Computed values

* one Y atom on free-standing graphene with a six-atom hole (one ring) whose 6 rim atoms each carry one F: HSE06+rVV10 on r2SCAN+rVV10 geometries (remark: the same calculation in r2SCAN+rVV10 missed its lab check) energy at the penetration transition state, referenced to the free atom -1.79 eV, ΔE_TS for passing through the sheet (ref. adatom on pristine sheet) -0.10 eV
* one Si atom on free-standing monolayer 1H-MoS2 with two S vacancies, one in each face and as close as they can be: r2SCAN+rVV10 (remark: r2SCAN+rVV10 missed the one such barrier measured; bonds of the sheet break open) E_TS for permeation (relative to the free atom) -1.72 eV
* one Ir atom on free-standing monolayer h-BN with a four-atom hole (one N and its three neighbours) whose 6 rim atoms each carry one H: RPBE on r2SCAN+rVV10 geometries (remark: the same calculation in r2SCAN+rVV10 missed its lab check) energy at the penetration transition state, referenced to the free atom -0.35 eV, ΔE_TS for passing through the sheet (ref. adatom on pristine sheet) -0.11 eV
* one Se atom on unsupported pristine monolayer WSe₂ in the 1H phase: rev-vdW-DF2 on r2SCAN+rVV10 geometries (remark: r2SCAN+rVV10 missed the one such barrier measured; bonds of the sheet break open; new bonds form within the sheet; the top is a crossing of two spin states, not a saddle; changing places with one of the sheet's atoms may be far easier; partly strain, at r2SCAN+rVV10's lattice constant) E_TS for permeation (relative to the free atom) 3.75 eV
* single C atom on free-standing graphene, divacancy with 4 rim C → N substitutions: r2SCAN+rVV10 (remark: not checked against measurements; roughly relaxed, and needn't be a minimum or a saddle) energy of the atom held in the neck of the largest channel, relative to the free atom -3.68 eV
* one C atom on free-standing monolayer 1H-WSe2 with two Se vacancies, one in each face and as close as they can be: rev-vdW-DF2 on r2SCAN+rVV10 geometries (remark: r2SCAN+rVV10 missed the one such barrier measured; bonds of the sheet break open; partly strain, at r2SCAN+rVV10's lattice constant) E_TS for permeation (relative to the free atom) -7.83 eV